First-principles data

PBEsol predicts that the hcp Ru(0001) / 4 atomic planes of W2N (fcc metal with ordered N in half of its octahedral holes)(001) / hcp Ru(0001) junction (stack listed bottom to top, 15:5:15 surface unit cells, maximum strain 2.4%, twist between close-packed rows of successive crystals 4° then 4°) (remark: the same calculation in r2SCAN missed its lab check; an idealized interface; a layer is distorted or partly rebuilt; a lower structure may exist) has an interfacial work of adhesion between W₂N and the underlying Ru of 4.98 J/m2.